DFT results

monoclinic HfO2, Ba–H complex (Ba_Hf–H_i), in the q = -1 charge state by r²SCAN → Bader charge of O (one atom 1.4 Å from the defect's centre) -1.34 e, Bader charge of O (one atom 2.1 Å from the defect's centre) -1.33 e, Bader charge of O (one atom 2.3 Å from the defect's centre) -1.29 e, Bader charge of O (one atom 2.4 Å from the defect's centre) -1.35 e, Bader charge of O (one atom 2.5 Å from the defect's centre) -1.32 e, Bader charge of Hf (one atom 2.6 Å from the defect's centre) 2.62 e
hexagonal La2O3, Si–O complex (Si_La–O_i), charge -1, on the O site with 4 La at 2.37 to 2.45 Å, atom: O with 1 Si at 1.63 Å and 3 La at 2.49 to 2.62 Å, part of the defect by r²SCAN → Bader charge of O (ground state) -1.53 e
hydroxyl-terminated wurtzite ZnO(0001) with bridging OH at a surface density of 5.6 nm⁻², surface O atom (bonded to H and Zn, and to Si of the adsorbate; donating an H bond to O; 0.5 Å above the adsorbate-free surface's top heavy atom) beside reacted SiH2I2 (split into SiH2 (on O) and 2 × I (on Zn)), θ = 0.92 nm⁻² by r2SCAN on r2SCAN+rVV10 geometries (remark: the slab has an unscreened polarization field; other products may be lower) → Bader charge of O (ground state) -1.51 e, Bader charge of O (with the core hole, counting its charge) -0.92 e
corundum (Al2O3), Hf–O complex (Hf_Al–O_i), in the q = -1 charge state by r²SCAN → Bader charge of O (one atom 3.9 Å from the defect's centre) -1.66 e, Bader charge of Al (one atom 4.4 Å from the defect's centre) 2.50 e, Bader charge of O (one atom 4.5 Å from the defect's centre) -1.67 e, Bader charge of O (one atom 4.6 Å from the defect's centre) -1.66 e
bare GaAs (110) substrate, O atom (bonded to C and Si; one of 2 alike) of intact adsorbed Si(OEt)4, θ = 0.74 nm⁻² by r2SCAN on r2SCAN+rVV10 geometries → Bader charge of O (ground state) -1.41 e, Bader charge of O (with the core hole, counting its charge) -0.80 e, adsorbate's gain of Bader electrons with the core hole (which overstates the charge transfer) 0.14
hydroxylated monoclinic ZrO2(-111) surface (4.5 bridging OH/nm²), surface O atom (bonded to Zr, and to Zr of the adsorbate; accepting an H bond from O; 0.4 Å above the adsorbate-free surface's top heavy atom) beside the adsorbed product of the step O-Zr(C5H5)(NMe2)2* → O-ZrH(C5H5)(NMe2)* + MeN=CH2 (earlier: ZrCp(NMe2)3 binds at O-H and loses NMe2 as HNMe2), θ = 0.75 nm⁻² by r2SCAN on r2SCAN+rVV10 geometries (remark: the product may have lower forms) → Bader charge of O (ground state) -1.23 e, Bader charge of O (with the core hole, counting its charge) -0.76 e
β-Ga2O3, Hf–In complex (Hf_Ga–In_Ga), q = +1, 6-fold coordinated Ga site, host Ga–O bond lengths 1.94–2.07 Å by r²SCAN → Bader charge of O (mean over 2 atoms 3.4 Å from the defect's centre) -1.29 e, Bader charge of Ga (mean over 2 atoms 4.1 Å from the defect's centre) 2.00 e, Bader charge of Ga (one atom 4.2 Å from the defect's centre) 1.92 e, Bader charge of O (one atom 4.7 Å from the defect's centre) -1.30 e, Bader charge of Ga (one atom 4.8 Å from the defect's centre) 1.92 e
SiO2(101) (α-cristobalite, single SiOH: 4.9 nm⁻²), O atom (in CH3O3Zn; bonded to 2 O) of the adsorbed product of the step O-ZnMe* + O3 → O-Zn(OOOMe)* (earlier: ZnMe2 binds at O-H and loses Me as CH4), θ = 0.61 nm⁻² by r2SCAN on r2SCAN+rVV10 geometries (remark: the product may have lower forms; less sure, as electrons probably drifted into a level that the hole pulls down) → Bader charge of O (with the core hole, counting its charge) 0.03 e, adsorbate's gain of Bader electrons with the core hole (which overstates the charge transfer) 0.16